Simulation summary

When Hf2CAs (P63/mmc) is calculated with DFT-r2SCAN, the E_f is -1.10 eV atom⁻¹.